DFT results

1. In2Al2N3As [C2], on the lattice of In2Al2N3P: HLE16 calculated smallest direct gap 0.703 eV
2. RbTlPb2Cl6 [R3]: HSE06 calculated smallest direct gap 3.701 eV
3. KZn2BO3Cl2 [R32]: r2SCAN calculated smallest direct gap 4.762 eV
4. NaMg2Cd2P3 [R-3m]: HSE06 calculated smallest direct gap 1.379 eV
5. NaCl-type cadmium sulphide, +1% biaxial strain in the (001) plane: evGW@r2SCAN calculated smallest direct gap 2.815 eV; vs experimental value: unstrained CdS (wurtzite, P63mc): band gap 2.45 eV
6. In8P7As [P3m1]: PBEsol calculated smallest direct gap 0.357 eV
7. BeZnSnSiP4 [I-4], on the lattice of BeCdSnSiP4: r2SCAN calculated smallest direct gap 1.756 eV
8. Ba2MgCdZn2Se6 [C2/m]: HSE06 calculated smallest direct gap 2.865 eV
9. CsLiZnF6 [P312], +4.5% shear strain between [11-20] and [1-100]: HSE06 (remark: doubtful) calculated smallest direct gap 0.477 eV
10. Ca2Sn3O8 [C2/m], -2% uniaxial strain along [010]: optB88-vdW calculated smallest direct gap 2.635 eV
11. YIn3GaN5 [R3m], on the lattice of ScIn3GaN5: GW (G0W0 from HSE06) calculated smallest direct gap 1.383 eV
12. ZrNiGe half-Heusler, +3% biaxial strain in the (001) plane: HSE06 calculated smallest direct gap 1.272 eV, strain energy 25.72 meV/atom, average in-plane normal stress (+ tensile, − compressive) 7.948 GPa
13. GaAl3P3As [R3m]: HSE06 calculated smallest direct gap 2.628 eV
14. RbNa2SbSeS3 [Cm]: GW (G0W0 from r2SCAN) calculated smallest direct gap 4.070 eV
15. SrPb3O4 [I4mm]: r2SCAN calculated smallest direct gap 2.557 eV
16. Mg2Cd3Se5 [I-4m2]: DD-r2SCANH calculated smallest direct gap 2.800 eV
17. Mg8SeSTe6 [Pm]: HSE06 calculated smallest direct gap 3.284 eV
18. GaAlSSe2 [Cc], -1.5% biaxial strain in the (001) plane: PBE0-1/3 calculated smallest direct gap 4.617 eV, strain energy 2.861 meV/atom, average in-plane normal stress (+ tensile, − compressive) -1.320 GPa
19. Pb4CdSTe4 [R-3m], at 8 GPa: HSE06 calculated smallest direct gap 0.793 eV
20. scheelite-type barium tungstate [I4_1/a], -3% biaxial strain in the (001) plane, other dimensions held: DSH calculated smallest direct gap 8.133 eV
21. Ga5AlP4Sb2 [Pmm2]: SCAN0 calculated smallest direct gap 1.790 eV
22. Al3GaP2As2 [Amm2], +1.6% uniaxial strain along [100], other dimensions held: HISS calculated smallest direct gap 2.346 eV
23. NaKSeS [P3m1]: HSE06 calculated smallest direct gap 2.345 eV
24. RbAuS [Cmcm], on the lattice of CsAuS: revTPSS calculated smallest direct gap 2.225 eV